First-principles data

Pd12Pt5Ag (C2/m, no. 12) by r²SCAN => sizes of spin moments (with spin-orbit coupling, Pd) 0.12 μB, sizes of spin moments (with spin-orbit coupling, Pt) 0.15 μB, net spin moment (with spin-orbit coupling) 2.12 μB per formula unit
Au2F5 (C2/c) by r²SCAN => sizes of spin moments (with spin-orbit coupling, Au) 0.19 μB
Cs3Fe2I8 (C2/m, no. 12) by r²SCAN+U+rVV10 => sizes of spin moments (with spin-orbit coupling, Fe) 3.69 μB
Pu2Br3F2 (C2/m, no. 12) by r²SCAN+U => sizes of spin moments (with spin-orbit coupling, Pu) 4.65 μB, net spin moment (with spin-orbit coupling) 10.72 μB per formula unit
HgRhTeO6 (C2/c, no. 15) by r²SCAN => sizes of spin moments (with spin-orbit coupling, Rh) 0.47 μB, net spin moment (with spin-orbit coupling) 0.99 μB per formula unit
Ni12Pt3Al (P4/mmm, no. 123) by r²SCAN => sizes of spin moments (with spin-orbit coupling, Pt) 0.34 μB, net spin moment (with spin-orbit coupling) 9.33 μB per formula unit
Mn2Pt9Bi (P4/mmm) by r²SCAN => sizes of spin moments (with spin-orbit coupling, Mn) 4.14 μB, net spin moment (with spin-orbit coupling) 9.67 μB per formula unit
UAu2Al (Pnma, no. 62) by r²SCAN => sizes of spin moments (with spin-orbit coupling, U) 2.37 μB
Na3Mn2CrTe6 (C2/m) by r²SCAN+rVV10 => sizes of spin moments (with spin-orbit coupling, Mn) 4.18 μB, sizes of spin moments (with spin-orbit coupling, Cr) 3.20 μB, net spin moment (with spin-orbit coupling) 11.17 μB per formula unit
Rb3UF8 (I4/mmm, no. 139) by r²SCAN+U => sizes of spin moments (with spin-orbit coupling, U) 0.80 μB, net spin moment (with spin-orbit coupling) 0.93 μB per formula unit
Cs2AmO4 (I4/mmm, no. 139) by r²SCAN => sizes of spin moments (with spin-orbit coupling, Am) 2.70 μB
Tl2CrI6 (Fm-3m, no. 225) by r²SCAN+U+rVV10 => sizes of spin moments (with spin-orbit coupling, Cr) 3.11 μB
Rb2TlPuO6 (I4/mmm, no. 139) by r²SCAN => sizes of spin moments (with spin-orbit coupling, Pu) 0.96 μB
tetragonal K2ReCl6 (P4/mnc, no. 128) by r²SCAN+rVV10 => sizes of spin moments (with spin-orbit coupling, Re) 1.78 μB
Na2Pb3US6 (C2/m, no. 12) by r²SCAN+rVV10 => sizes of spin moments (with spin-orbit coupling, U) 1.79 μB
Na2AgPbF8 (Cmmm, no. 65) by r²SCAN => sizes of spin moments (with spin-orbit coupling, Ag) 0.53 μB
Ti4NbTe8 (C2/m, no. 12) by r²SCAN+rVV10 => sizes of spin moments (with spin-orbit coupling, Nb) 0.93 μB, net spin moment (with spin-orbit coupling) 2.96 μB per formula unit
Sr2TiTaO6 (P-1, no. 2) by r²SCAN+U => sizes of spin moments (with spin-orbit coupling, Ti) 0.64 μB
CoNi2Pt4Cu (P4mm, no. 99) by r²SCAN => sizes of spin moments (with spin-orbit coupling, Co) 2.20 μB, sizes of spin moments (with spin-orbit coupling, Ni) 0.94 μB, net spin moment (with spin-orbit coupling) 5.07 μB per formula unit
RbTlAgF6 (C2, no. 5) by r²SCAN => sizes of spin moments (with spin-orbit coupling, Ag) 0.58 μB, net spin moment (with spin-orbit coupling) 0.99 μB per formula unit
HfMnSi (P-62m, no. 189) by r²SCAN => sizes of spin moments (with spin-orbit coupling, Hf) 0.25 μB, sizes of spin moments (with spin-orbit coupling, Mn) 3.10 μB, net spin moment (with spin-orbit coupling) 2.65 μB per formula unit
PuGa6 (P4/nbm, no. 125) by r²SCAN => sizes of spin moments (with spin-orbit coupling, Pu) 4.95 μB
CsRbCoI4 (P2_1/m, no. 11) by r²SCAN+U+rVV10 => sizes of spin moments (with spin-orbit coupling, Co) 2.57 μB
Sr3CuTa2O9 (C2/m, no. 12) by r²SCAN => sizes of spin moments (with spin-orbit coupling, Cu) 0.72 μB